the gas-phase ion-pair formation e⁻ + SiHBrI → SiBrI⁺ + H⁻ + e⁻
functional: r2SCAN-D4//ωB97X-D3(BJ)
remark: not checked against measurements
thermochemical threshold energy at 0 K: 10.28 eV

rocksalt MgO/BeO (001) superlattice, 4 and 2 cation planes in turn, stress-free, space group Pmn21, pseudocubic axes a ≤ b, single domain at 0 K and fixed strain
functional: r2SCAN+rVV10 with PBEsol's Born charges and ε∞
remark: not checked against measurements; the rock-salt cell is probably only metastable; r2SCAN+rVV10 misses the rise in permittivity seen in real (Be,Mg)O films
permittivity between fields of ±1 MV/cm (normal to the layers): 12.0
polarization induced by 1 MV/cm (normal to the layers): 0.97 μC/cm²
energy density stored at 1 MV/cm (normal to the layers): 0.49 J/cm³

reaction CH3CCCCH* + O* → CH2CCCCH* + OH* on the Mo(110) surface
functional: harmonic transition-state theory on RPBE//rev-vdW-DF2
log10 of the forward rate constant in s⁻¹ (200 °C, per site at unit coverages): -4.0
log10 of the forward rate constant in s⁻¹ (300 °C, per site at unit coverages): -1.1
log10 of the forward rate constant in s⁻¹ (400 °C, per site at unit coverages): 1.0
log10 of the backward rate constant in s⁻¹ (300 °C, per site at unit coverages): 9.7

[Ru(C6H5O7)(H2O)3] in water, octahedral, doublet, ligand bound by 1 alcohol O and 2 carboxyl O, protonated at carboxyl O; ligand, in any protonation state: citrate
functional: B3LYP-D4/C-PCM with 12 explicit outer waters
mean bond length from Ru to the ligand's alcohol O: 1.935 Å
mean bond length from Ru to the ligand's carboxyl O: 2.046 Å
mean bond length from Ru to water: 2.099 Å
number of hydrogen bonds donated to the outer waters: 7
number of hydrogen bonds accepted from the outer waters: 5

the reaction MoO(NH2)Cl4* → MoO(NH)Cl4* + H* on Mo/N-terminated β-Mo2N(001)
functional: rev-vdW-DF2
remark: this method missed its lab check
activation barrier from the adsorbed reactant: 1.19 eV

clean α-Al2O3(0001), C atom (bonded to H and 2 C; one of 3 alike) of intact adsorbed pyridine, surface concentration Γ = 0.73 nm⁻²
functional: r2SCAN ΔSCF on r2SCAN+rVV10 geometries
remark: not checked against measurements
initial-state part of the C 1s shift (relative to C bonded to H and 2 C in gaseous pyridine, 1.39 and 1.39 Å from its heavy neighbours): 1.51 eV

wurtzite CoO(0001) with 5.7 bridging OH per nm² (a model of cobalt's native oxide), reaction [C5H7O2]* + MoCl5 → Cl* + [C5H7O2]MoCl4* at a full inhibitor layer of acetylacetone (enol) (bound by Hacac + OH* → C5H7O2* + H2O; 2.8 per nm²), 1.40 nm² cell, gas at 10 Pa
functional: transition-state theory on rev-vdW-DF2//r2SCAN+rVV10
remark: not checked against measurements; from a constrained structure, not a true saddle; its electronic state is in doubt; this method nearly closes the oxide's gap; with estimated vibrations
log10 of the rate constant of the reaction from the adsorbed state in s⁻¹ (400 °C): -5.8

the gas-phase dissociative electron attachment e⁻ + ZrCl2(NEt2) → ZrCl(NEt2) + Cl⁻
functional: ωB97M-V//ωB97X-D3(BJ)
remark: not checked against measurements; a ground state's spin is unsure
thermochemical threshold energy at 0 K: 1.88 eV

HfO2 (space group Pca21), vacancy of O, charge -1, spin 1/2, on the O site with 4 Hf at a mean 2.18 Å, about C1 symmetry, nucleus: Hf with 6 O at 2.05 to 2.23 Å, 3.22 Å from the atom with the most spin
functional: PBEsol on HSE06 geometries
remark: the electron may be partly the host's own
net spin on the atom (in its Voronoi cell): 0.134 electrons

beta-ZrF4 (-111), ligand transfer F* + HCl → Cl* + HF, which hands Cl to a top Zr atom (originally bonded to 6 F), lateral cell area of 1.80 nm²
functional: HSE06-D3(BJ)//r2SCAN+rVV10
remark: r2SCAN+rVV10 missed its lab check on barriers
activation barrier (from the adsorbed state): 0.60 eV
transition-state energy (relative to the separated reactants): 0.21 eV
reverse barrier (from the adsorbed products): 0.17 eV
overall barrier (largest rise from any state to a later one, desorption included): 0.60 eV

wurtzite aluminium nitride (space group P63mc), Ru-for-Al substitution, net charge +1 per defect, number density 1 x 10^20/cm^3, scattering by free charge carriers excluded
functional: PBEsol (partly with r2SCAN force constants) + T-matrix and Boltzmann transport
remark: the same calculation in r2SCAN missed its lab check on dopants that give free carriers; the defect's scattering is probably a little low; from a small supercell, whose images affect the defect strongly
lattice thermal conductivity at 300 K (perpendicular to c): 118 W/(m K)
lattice thermal conductivity at 300 K (along c): 115 W/(m K)

transition state of the gas-phase ligand exchange Ru(Me-amd)2(CO)2 + Si2H6 → RuH(Me-amd)(CO)2 + CH3NC(CH3)N(CH3)SiH2SiH3, singlet path, step 1 of 2; Me-amd: N,N'-dimethylacetamidinate
functional: ωB97X-D3(BJ)
Si-N distance (bond that the reaction forms): 2.75 Å
Si-N Mayer bond order (bond that the reaction forms): 0.06

CH2C(O)CHC(CH2)O on the (0001) surface of cobalt
functional: RPBE//rev-vdW-DF2
remark: the same calculation in rev-vdW-DF2 missed its lab check
formation energy (against CH4(g), H2O(g) and H2(g)): 7.82 eV

180-degree domain wall lying in (010) in ferroelectric Pca21 Hf0.944Si0.056O2, same tetragonal pattern on both sides, polar layers in registry, one random alloy configuration, 216-site supercell
functional: r2SCAN+rVV10
mean bond length of Hf (inside a domain): 2.142 Å
mean bond length of Si (inside a domain): 1.791 Å
mean bond length of Hf (at the wall): 2.195 Å

H-terminated Si0.5Ge0.5(100)-(2×1) (one H per dimer atom) after adsorption of 13.1 O atoms/nm², removal of one surface atom as SiO(g), lateral cell area of 1.23 nm²
functional: RPBE//r2SCAN+rVV10
remark: not checked against measurements; a rebuilt layer, which a real surface needn't reach; an upper bound; one random arrangement of the alloy
removal energy (at the easiest site found, with any ligands taken from the surface): 4.36 eV

gas-phase dissociation Ir(hfac)(CO) → Ir(hfac) + CO, hfac: hexafluoroacetylacetonato
functional: B2GP-PLYP-D3(BJ)//ωB97X-D3(BJ)
remark: not checked against measurements
bond dissociation energy at 0 K: 3.09 eV

an isolated pair of neutral Al and Ge atoms, lowest electronic state found, relative to the separate atoms
functional: scalar-relativistic MP2
remark: not checked against measurements
interaction energy (1.8 Å apart): 0.897 eV
interaction energy (2 Å apart): -1.142 eV
interaction energy (2.2 Å apart): -2.133 eV

Zr-for-Ni substitution at the Σ5 (310)[001] symmetric tilt grain boundary in NiAl of CsCl type, 1 solute atom per 0.78 nm²
functional: r2SCAN
remark: not checked against measurements; the host has moments that may be an artifact
Rice-Wang change in the work of separation per solute atom (negative if embrittling) (solute left where the cleavage finds it): 0.06 eV
change in the work of separation per area (solute left where the cleavage finds it): 0.01 J/m²
free-surface segregation energy from a substitutional site in bulk NiAl (negative if bound) (solute left where the cleavage finds it): -2.61 eV

gaseous MoOCl(OEt), name: chloro(ethoxo)oxomolybdenum
functional: B2GP-PLYP-D3(BJ)//ωB97X-D3(BJ)
remark: not checked against measurements
vertical ionization energy: 8.21 eV
adiabatic ionization energy: 7.83 eV
vertical electron affinity: 1.30 eV
adiabatic electron affinity: 1.47 eV
anion vertical detachment energy: 1.59 eV

first activated complex formed when an aqueous OH⁻ ion breaks the silicon–oxygen bond of the SiO2 model compound Si(OH)3-OSi(OH)3, 3 further explicit waters, etchant at 1 mol/L, associative path; at this point: Si-O forms and H transfer
functional: ωB97M-V/SMD//B3LYP-D4
Si-O Wiberg bond order (bond to the leaving group): 0.66
intrinsic atomic orbital charge on the central Si: 1.87 e
intrinsic atomic orbital charge on the leaving O: -1.04 e
Si-O Wiberg bond order (forming bond): 0.43

AlH2F* → AlHF* + H* on the Al-terminated Al3Ti(110) surface
functional: optB88-vdW//rev-vdW-DF2
remark: the same calculation in rev-vdW-DF2 missed its lab check
activation barrier from the adsorbed reactant: 0.41 eV
energy of the transition state relative to the gas-phase reactant: -1.38 eV

cubic aluminium arsenide, C-for-Al substitution, uncharged, spin magnetic moment 1 μ_B
functional: PBEsol
remark: from a small supercell, whose images affect the defect strongly
on-site force constant of C (in any direction): 9.0 eV/Å²

Ce-doped polar orthorhombic HfO2 (Pca2₁) with Ce on 18.8% of cation sites, fully relaxed, single Hf26Ce6O64 SQS
functional: LDA
mean static permittivity (at fixed strain): 25.5
static permittivity along the long axis a (at fixed strain): 22.1
static permittivity along b (at fixed strain): 26.6
static permittivity along the polar axis c (at fixed strain): 27.8

amorphous SiO2 with 4.1 OH/nm², reaction O-H* + O-Si(OEt)3* → (O)2Si(OEt)2* + EtOH (later ligand exchange; following O-H* + Si(OEt)4 → O-Si(OEt)3* + EtOH; the grafted Si is bonded to one O of the surface), 1.45 nm² slab cell
functional: rev-vdW-DF2//r2SCAN+rVV10
remark: not checked against measurements; one patch of a glass that a learned potential made
reaction energy (to the separated products): 1.00 eV
reaction energy (to the separated products, at the best site found): 0.74 eV
reaction energy (to the adsorbed products, before desorption): 0.61 eV
desorption energy of the gaseous product: 0.39 eV

gas-phase reaction Ti(NH2)2(NMe2)2 → Ti(NH2)2(NMe2) + NMe2
functional: r2SCAN-D4//PBE0-D3(BJ)
remark: not checked against measurements
bond dissociation enthalpy at 298 K: 313.3 kJ/mol

amorphous In-Ga-Zn oxide (In:Ga:Zn = 1:2:1), In atom (neighbours O at 2.07, 2.09, 2.14, 2.18 and 2.28 Å; nearest metal Ga at 2.88 Å; 2.44 Å from the defect) at interstitial H (charge +1; as a hydroxyl; nearest metals Zn at 2.4 Å, Ga at 2.4 Å, In at 2.4 Å, Ga at 2.8 Å and In at 2.8 Å)
functional: r2SCAN
remark: not checked against measurements; a learned potential made the glass; without the cell's charged background, about 0.2 eV higher per unit of positive charge; with the core hole its sign may differ
initial-state In 1s binding-energy shift (relative to its element's mean in the defect-free film): 0.40 eV
initial-state In 1s binding-energy shift (relative to the same atom without the defect): 0.35 eV

conversion of the adsorbed amidinate complex Al(Me-amd)Cl2 to surface-bound Al(Me-amd)Cl and Cl species on CoAl(110) terminated by a mixed aluminum–cobalt layer, Me-amd: N,N'-dimethylacetamidinate
functional: harmonic transition-state theory on optB88-vdW//rev-vdW-DF2
remark: the same calculation in rev-vdW-DF2 missed its lab check on barriers; close to its periodic image, so may depend on the cell's size
log10 of the forward rate constant in s⁻¹ (200 °C): 10.2
log10 of the forward rate constant in s⁻¹ (300 °C): 10.6
log10 of the forward rate constant in s⁻¹ (400 °C): 10.9
log10 of the backward rate constant in s⁻¹ (300 °C, per site at unit coverages): 7.1
log10 of the reaction probability per collision from the gas (300 °C): 0.0

Ti–O bond cleavage in Ti(OH)3-OTi(OH)3 (a cluster model of TiO2) by HBr in aqueous solution, pathway with the new ligand coordinating to the metal first, 3 additional explicit waters, preformed etchant complex at 1 mol/L
functional: PBE0-D3(BJ)/SMD//B3LYP-D4
remark: this method missed its lab check; includes the metal's uptake of water; the metal may hold too few waters; forms with a further bridge, which can be much lower, were left out
Gibbs energy of the reactant complex relative to the separated reactants (25 °C): -21.1 kJ/mol
Gibbs energy of the first transition state relative to the separated reactants (Ti-Br forms and H transfer, 25 °C): 30.4 kJ/mol
Gibbs energy of the intermediate relative to the separated reactants (with the bond whole and a new group other than water on the metal, 25 °C): 21.0 kJ/mol
Gibbs energy of the second transition state relative to the separated reactants (Ti-O breaks, 25 °C): 36.1 kJ/mol
Gibbs energy of the product complex relative to the separated reactants (25 °C): 26.8 kJ/mol

3C-carborundum (space group F-43m), F-for-C substitution, charge-state-specific ground-state geometry
functional: r2SCAN
remark: not checked against measurements
relaxation volume (charge +3, Fermi level at the valence band top): 4.9 Å³
relaxation volume (charge +3, Fermi level at the conduction band bottom): 3.6 Å³
slope of the formation energy with tensile biaxial strain in the (001) plane (charge +3, Fermi level at the valence band top): -95 meV/%
slope of the formation energy with tensile strain under uniaxial stress along [110] (charge +3, Fermi level at the valence band top, minimum over orientations): -59 meV/%
slope of the formation energy with tensile strain under uniaxial stress along [110] (charge +3, Fermi level at the valence band top, maximum over orientations): -41 meV/%

hafnium zirconate (HfZrO4) (space group Pc), Ge-for-Hf substitution, polar orthorhombic phase, Hf and Zr in alternate (001) planes, charge -1, spin 1/2, about C1 symmetry, nucleus: O with 1 Ge at 1.85 Å and 2 Zr at 2.06 to 2.21 Å, 1.85 Å from the atom with the most spin
functional: HSE06
remark: this charge is never the stable one
isotropic ¹⁷O hyperfine coupling a: -25.4 MHz
axial ¹⁷O hyperfine coupling b (A∥ = a + 2b): -7.51 MHz
quadrupole coupling eQVzz/h of ¹⁷O: -4.31 MHz
field-gradient asymmetry η: 0.62
net spin on the atom (in its Voronoi cell): 0.044 electrons
net s spin on the atom (in its PAW sphere): 0.003 electrons

Nb3Te4 (space group P63/m), r2SCAN lattice parameters and atomic positions
functional: HSE06 + Boltzmann transport with a constant relaxation time
remark: the same calculation in r2SCAN missed its lab check on Hall coefficients for a constant mean free path; without dispersion, so weakly bound layers or chains may lie too far apart; a component's sign depends on the scattering that is assumed; so anisotropic that a polycrystal's value can lie far from the mean; numerically unsure, as it hardly conducts in one direction
ordinary weak-field Hall coefficient at 295 K (negative if electron-like) (field along a): -10.8 ×10⁻¹⁰ m³/C
ordinary weak-field Hall coefficient at 295 K (negative if electron-like) (field along c): -94.4 ×10⁻¹⁰ m³/C
ordinary weak-field Hall coefficient at 295 K (negative if electron-like) (averaged over directions): -38.7 ×10⁻¹⁰ m³/C

clean c-TaN(100) with a distorted structure, surface Ta atom (bonded to 5 N, and to O of the adsorbate; 0.1 Å below the adsorbate-free surface's top heavy atom) beside reacted N2O (split into N2 (on Ta) and O (on Ta)), surface concentration Γ = 0.65 nm⁻²
functional: PBEsol ΔSCF on r2SCAN+rVV10 geometries
remark: its lab check passed, but had no case like this; the thin slab distorts; the surface is metastable, as it has a lower form; the slab is probably too thin, so it may be 0.4 eV off; other products may be lower
core-level Ta 4f7/2 binding-energy shift (relative to the substrate's own line): 0.46 eV